Simulation summary

When an O atom (neighbours Ga at 1.81 Å (which has 4 O), Zn at 1.96 Å (4 O), Zn at 1.96 Å (4 O); 2.81 Å from the defect) at an O vacancy (charge 0; the missing O was bonded to 1 In, 1 Ga and 2 Zn; nearest metals In at 1.7 Å, Ga at 1.7 Å, Zn at 2.4 Å, Zn at 2.8 Å and In at 3.6 Å) in amorphous form of InGaZnO$_{4}$ (1 eV line broadening, absolute energy scale set by the measured peak of ZnO) is calculated with r²SCAN with a full core hole (remark: such values missed their lab check; a learned potential made the glass), the peak energy of the O K-edge absorption (5th of 5 peaks) is 544.9 eV.